Calculated properties

Formula  Case  Functional  Remark  Result
zinc-blende Si0.5Ge0.5  Cu replacing Si (Cu_Si), an ordered alloy, net spin 0 μB at charge -1 and 1 μB at charge -2  DD-r²SCAN  the spin is unsure; such barriers missed their lab check, and real ones can be far lower  height of the crossing point above the initial-state minimum in the configuration coordinate diagram, electron capture at q = -1 0.42 eV; E_b (Marcus), electron capture, q = -1 0.41 eV; Marcus hole-capture barrier, q = -2 1.28 eV
silanol-terminated SiO2 (α-cristobalite, (101) face) with 4.9 single ≡Si–OH sites per nm²  Mg atom (in C5H5MgO3; bonded to C, and to 4 O of the surface) of the adsorbed product of the step O-Mg(C5H5)* + O3 → O-Mg(C5H5O3)* (earlier: MgCp2 binds at O-H and loses Cp as CpH), coverage 0.61 per nm²  PBEsol ΔSCF on r²SCAN+rVV10 geometries  not checked against measurements; the product may have lower forms  Mg 2p3/2 XPS shift relative to Mg bonded to 10 C in magnesocene vapor -0.78 eV